DFT results

the reaction Ti(cyclo[CCHCHCHCH])(CH3)2(Cp)* → Ti(CH3)2(Cp)* + cyclo[CCHCHCHCH]* on N/Ti-terminated TiN(100) was studied in rev-vdW-DF2 (remark: this method missed its lab check; only an estimate, as no saddle converged), where its reaction barrier measured from the adsorbed reactant equals 0.65 eV.
Within ωB97M-V/SMD//B3LYP-D4, the aqueous reaction HF + H4O4Si2 (SMILES O[Si]1(O)O[SiH2]O1) → SiF(OH)2(OSiH2OH) (undissociated molecules at 1 mol/L in pure water, no explicit solvent) (remark: checked against only a few measurements; the continuum hydrates HF too weakly) is found to have a Gibbs free energy change for the reaction at 25 °C of -117.2 kJ/mol and an electronic energy change of the reaction of -151.2 kJ/mol.
Within ωB97M-V//ωB97X-D3(BJ), the gas-phase dissociative electron attachment e⁻ + CaMe2 → CaMe + CH3⁻ (remark: not checked against measurements) is found to have a minimum energy thermochemically required for the reaction at 0 K of 2.21 eV.
An In atom (with a share of the trapped electrons; neighbours O at 2.13, 2.17 and 2.17 Å; nearest metal Ga at 2.63 Å; 3.52 Å from the defect) at interstitial H (charge -1; as a hydroxyl; nearest metals Zn at 2.6 Å, Ga at 2.6 Å, Ga at 2.7 Å, In at 3.3 Å and In at 3.3 Å) in amorphous InGaZnO_x (In/Ga/Zn molar ratio 1/3/2) was studied in r²SCAN ΔSCF (remark: not checked against measurements; a learned potential made the glass; metals trap two of the electrons, and in HSE06 such forms are almost never as stable as charge +1; without the cell's charged background, about 0.2 eV higher per unit of positive charge), where its core-electron binding energy shift ΔCEBE of In 3d from the In mean in the defect-free film equals -0.52 eV.
Within LC-ωPBE-D3(BJ)/SMD//B3LYP-D4 with no outer waters and a literature proton hydration energy, the conversion of aqueous [TiOCl2(OH)2]²⁻ to [TiOCl3(OH)]²⁻ and H2O by H⁺ and Cl⁻ ions (remark: not checked against measurements, and ωB97M-V/SMD's mean absolute error on binding constants is 8.1 log units) is found to have a logarithmic equilibrium constant log K at 25 °C of 12.0.
Within optB88-vdW//r²SCAN+rVV10, the reaction C3H9OSi* + H2 → C3H10OSi + H* at a full inhibitor layer of hexamethyldisilazane (bound by SiMe3(NHSiMe3) + H* → SiC3H9* + SiC3H11N; 2.7 per nm²) on amorphous Al2O3 with 7.2 OH per nm² (1.11 nm² cell) (remark: r2SCAN+rVV10 missed its lab check on layers' densities and losses; one patch of a glass that a learned potential made; the slab has a lower form) is found to have an activation energy E_a referenced to the adsorbed state of 1.77 eV, a transition-state level, with the zero of energy at the separated reactants of 1.69 eV, a ΔE_r for forming the adsorbed products from the non-interacting reactants of 1.04 eV, an overall energy change of reaction from isolated reactants to isolated products of 2.39 eV and a reaction energy for desorption of the gaseous product of 1.35 eV.
Within r²SCAN + T-matrix and Boltzmann transport, interstitial Li (Li_i) in beta-Si3N4 (charge +1, no free-carrier scattering, 1e20 defects/cm³, averaged over directions) (remark: this method missed its lab check on dopants that give free carriers; the defect's scattering is probably a little low; this method makes the pure crystal's conductivity far too high; rough, as an atom is too loosely held to be harmonic) is found to have a lattice contribution to the thermal conductivity at 200 K of 295 W/m·K, a lattice contribution to the thermal conductivity at 400 K of 120 W/m·K and a lattice contribution to the thermal conductivity at 600 K of 73.7 W/m·K.
Interstitial N (N_i) in Hf [P6_3/mmc, no. 194] (under 1 bar of N2, if no compound forms) was studied in RPBE on rescaled r²SCAN geometries (remark: the same calculation in r2SCAN missed its lab check on heats of solution; beyond the dilute limit, so only a formal value), where its log₁₀ solubility of N (N/host atomic ratio) at 100 °C equals 41.7, its log₁₀ solubility of N (N/host atomic ratio) at 400 °C equals 21.1 and its log₁₀ solubility of N (N/host atomic ratio) at 800 °C equals 11.7.
Within ωB97M-V/SMD//B3LYP-D4 with no outer waters, aqueous [B(C2H3O2)(OH)2] (trigonal planar, singlet, ligand bound by 1 carboxyl O; ligand, in any protonation state: acetate) is found to have an E_HOMO of -10.971 eV, an energy of the lowest unoccupied molecular orbital (which may be diffuse) of 0.664 eV, a solvation free energy (continuum model) of -41.2 kJ/mol and a dipole moment of 5.70 D.
Ni(CH3N(CH3)CH2CHN(CH3)CH3)* on Ni(111) was studied in r²SCAN+rVV10//rev-vdW-DF2 (remark: the same calculation in rev-vdW-DF2 missed its lab check), where its E_f (vs. Ni(s), CH4(g), NH3(g), H2(g)) equals 6.18 eV.
Within LAK + Landauer transport, Ni at the Σ7 [0001] symmetric tilt grain boundary with (21-30) boundary plane in hcp Ru (substituting for Ru, 3.28 solute atoms per nm²) (remark: the same calculation in r2SCAN missed its lab check on pure metals' clean boundaries; the solute changed the boundary's structure; may not be converged) is found to have a change in specific resistance relative to the clean grain boundary of -0.008 fΩ m², an AR of 0.571 fΩ m², an average electron reflection coefficient of 45.6 % and a ballistic Landauer conductance per unit area of 0.7984 ×10¹⁵ S/m².
Within r²SCAN+rVV10, an isolated slab with 8 metal-atom layers built from bulk ferroelectric Pca21 HfO2 in the (101) orientation (polar axis c, at +1.5% biaxial strain, with 1 × (OH⁻ added on the positive face and H⁺ added on the negative face) per 37 Å² cell) (remark: not checked against measurements) is found to have an interlayer separation Δz between cation planes 7 and 8 (plane 1 at the positive polar surface) of 1.575 Å.
Within TASK on r²SCAN+rVV10 geometries, 2H-WSe2 (P63/mmc) with V on 2% of the W sites (3.2×10²⁰ cm⁻³) (bulk layered crystal, periodic array of neutral dopants, at the undoped r2SCAN+rVV10 lattice, no spin-orbit coupling) (remark: not checked against measurements) is found to have a cell volume times rms matrix element of the dopant potential between valence states separated by 1.16 Å⁻¹ and lying 0.22 eV from the band edge of 26 eV Å³.
Within rev-vdW-DF2, Ir(C2H4)Cl2* dissociation into IrCl2* and C2H4* on Ir(111) (remark: this method missed its lab check) is found to have a reaction barrier measured from the adsorbed reactant of 0.44 eV.
an isolated Sc⁰–As⁰ atom pair (lowest electronic state found, relative to the separate atoms) was studied in scalar-relativistic CCSD(T) (remark: not checked against measurements; less sure, as one determinant describes the pair poorly), where its interatomic potential at 1.3 Å equals 30.88 eV.
Within LDA on r²SCAN+rVV10 geometries, a polar Pca2_1 Hf0.5Zr0.5O2(111) slab between the (0001) faces of two ruthenium electrodes shorted together (6 cation planes thick, ordered alloy, at +2% biaxial strain, hcp Ru strained to fit the film, abrupt single-domain model, polarization counted from cubic fluorite) (remark: the same calculation in r2SCAN+rVV10 missed its lab check; includes any change in the interface's bonding) is found to have a ferroelectric modulation of the electron barrier height (polarisation away from minus towards the electrode) of -0.17 eV.